DFT results

formula & symmetry & theory & remark & formation enthalpy [eV atom⁻¹] \\
\hline
monoclinic ordered Sb2Se1.5Te1.5 & Cm & PET-OMat-S+D3(BJ) (machine-learned potential) & - & -0.22 \\
rhombohedral NaYIn2Br6 & R3 & r²SCAN+rVV10 & - & -1.68 \\
LuRh2PtB & P4/mmm & SCAN & - & -0.96 \\
Y2PdGa & P4/mmm & HSE06 hybrid DFT & doubtful: it includes the strain energy of another functional's geometry & -0.85 \\